Computed values

| formula | space group | system | theory | remark | result |
|---|---|---|---|---|---|
| SrZr₆O₂F₂₂ | P6₃mc | substitutional chlorine impurity at the oxygen site (Cl_O), site 2b at 1/3 2/3 0.35 | r2SCAN with HSE06 band edges | The perfect crystal gains by a distortion that a defect or a carrier set off in another calculation, so it is probably unstable at 0 K, and these numbers are for the undistorted form | E(+/0) - E_VBM 5.49 eV; donor ionization energy (+/0) 1.29 eV |
| Aurivillius-phase strontium bismuth tantalate | Cmc2₁ | substitutional lithium impurity at the strontium site (Li_Sr) | DD-RSH-CAM | - | E(+/0) - E_VBM 1.04 eV; donor ionization energy (+/0) 3.51 eV; acceptor ionization energy (0/−) 1.24 eV; E_CBM - E(0/−) 3.31 eV |
| monoclinic hafnia | - | substitutional silicon impurity at the hafnium site (Si_Hf) | DFT-r2SCAN | - | E(+/0) - E_VBM 0.11 eV; acceptor ionization energy (0/−) 3.89 eV |
| HfTiO4 | I41/a | interstitial Ti | r2SCAN with HSE06 band edges | further charges may be stable | E(+/0) - E_VBM 4.15 eV; donor ionization energy (+/0) 0.82 eV |
| SrZnF4 | I41/a | F vacancy | DD-RSH-CAM | - | E(+/0) - E_VBM 9.34 eV; donor ionization energy (+/0) 2.51 eV; acceptor ionization energy (0/−) 9.46 eV; E_CBM - E(0/−) 2.39 eV |
| NaVO₂F₂ | P2₁ | interstitial hydrogen atom (Hᵢ) | DFT-HSE06 | further charges may be stable | E(+/0) - E_VBM 2.61 eV; donor ionization energy (+/0) 1.25 eV |
| neodymium hydroxysulfate | P2₁/c | substitutional calcium impurity at the neodymium site (Ca_Nd) | r2SCAN with HSE06 band edges | further charges may be stable; 4f levels left out | acceptor ionization energy (0/−) 1.85 eV; E_CBM - E(0/−) 5.54 eV |
| ZnIn₂Te₃Se | P1 | substitutional aluminum impurity at the zinc site (Al_Zn) | DFT-HSE06 | further charges may be stable | E(+/0) - E_VBM 1.63 eV; donor ionization energy (+/0) 0.02 eV |
| Hg₂ZnTe₃ | Cc | substitutional fluorine impurity at the tellurium site (F_Te), site 4a at 0.12 0.43 0.36 | DFT-HSE06 | - | E(+/0) - E_VBM 0.66 eV; donor ionization energy (+/0) 0.00 eV |
| α-quartz silica | - | aluminum–sulfur defect pair (Al_Si–S_O) | DFT-HSE06 | - | E(2+/+) - E_VBM 1.61 eV; E_CBM - E(2+/+) 6.17 eV; E(+/0) - E_VBM 1.80 eV; donor ionization energy (+/0) 5.98 eV; acceptor ionization energy (0/−) 3.01 eV; E_CBM - E(0/−) 4.77 eV |
| CdCON₂H₄Cl₂ | P1̄ | substitutional indium impurity at the cadmium site (In_Cd) | DFT-HSE06 | further charges may be stable | E(+/−) - E_VBM 3.51 eV; E_CBM - E(+/−) 1.74 eV |
| Hf3ZrO8 | P-1 | Al on Zr's site | r2SCAN with HSE06 band edges | - | acceptor ionization energy (0/−) 1.18 eV; E_CBM - E(0/−) 4.33 eV |
| lanthanum fluorocarbonate | P6̄2m | vacant fluorine site (Va_F), site 1a at 0 0 0 | r2SCAN with HSE06 band edges | The perfect crystal gains by a distortion that a defect or a carrier set off in another calculation, so it is probably unstable at 0 K, and these numbers are for the undistorted form; From another starting structure this defect rearranged the whole cell, so a lower form exists, its energies are upper limits, and its levels may be wrong | E(+/0) - E_VBM 4.78 eV; donor ionization energy (+/0) 2.06 eV; acceptor ionization energy (0/−) 5.81 eV; E_CBM - E(0/−) 1.02 eV |
| LaAsO4 | I41/a | Mg on La's site | r2SCAN with HSE06 band edges | - | acceptor ionization energy (0/−) 1.42 eV; E_CBM - E(0/−) 4.86 eV |
| AuPS₄ | P1̄ | interstitial lithium atom (Liᵢ) | DD-RSH-CAM | further charges may be stable | E(+/0) - E_VBM 1.75 eV; donor ionization energy (+/0) 0.68 eV |
| ordered Ga₀.₇₅Al₀.₂₅N | Pm | interstitial hydrogen atom (Hᵢ) | DFT-HSE06 | - | E(+/−) - E_VBM 2.94 eV; E_CBM - E(+/−) 0.77 eV |
| periclase (magnesium oxide) | - | lithium–scandium defect pair (Li_Mg–Sc_Mg) | DFT-HSE06 | at or just beyond a band edge in HSE06 | acceptor ionization energy (0/−) 6.72 eV; E_CBM - E(0/−) -0.18 eV |
| Sr₃MgPtO₆ | R3̄c | substitutional nitrogen impurity at the oxygen site (N_O) | DD-RSH-CAM | - | E(+/0) - E_VBM 1.85 eV; donor ionization energy (+/0) 4.29 eV; acceptor ionization energy (0/−) 3.25 eV; E_CBM - E(0/−) 2.89 eV |
| Sr₃(BO₃)P | P6₃/mmc | vacant phosphorus site (Va_P) | DD-RSH-CAM | - | E(3+/2+) - E_VBM 0.15 eV; E_CBM - E(3+/2+) 3.42 eV; E(2+/+) - E_VBM 1.26 eV; E_CBM - E(2+/+) 2.31 eV; E(+/0) - E_VBM 3.08 eV; donor ionization energy (+/0) 0.49 eV |
| tin disulfide | Fd3̄m | interstitial hydrogen atom (Hᵢ) | DFT-HSE06 | - | E(+/0) - E_VBM 2.03 eV; donor ionization energy (+/0) 0.04 eV |
| sulvanite copper niobium sulfide | - | vacant copper site (Va_Cu) | r2SCAN with HSE06 band edges | - | acceptor ionization energy (0/−) 0.18 eV; E_CBM - E(0/−) 2.44 eV |
| hexagonal Rb3Sb | P63/mmc | Sb vacancy | DFT-HSE06 | further charges may be stable | E(2+/+) - E_VBM 0.12 eV; E_CBM - E(2+/+) 0.53 eV; E(+/0) - E_VBM 0.63 eV; donor ionization energy (+/0) 0.02 eV |
| α-quartz GeO2 | P3121 | F on O's site next to Si on Ge's site | PBE0 | F_O–Si_Ge(-1) has rearranged away from the named sites | E(+/−) - E_VBM 4.85 eV |
| Cs₂NaErCl₆ | Fm3̄m | substitutional zirconium impurity at the erbium site (Zr_Er) | DD-RSH-CAM | further charges may be stable; 4f levels left out | E(+/0) - E_VBM 5.27 eV; donor ionization energy (+/0) 3.61 eV; acceptor ionization energy (0/−) 6.97 eV; E_CBM - E(0/−) 1.91 eV; E(−/2−) - E_VBM 8.79 eV; E_CBM - E(−/2−) 0.09 eV |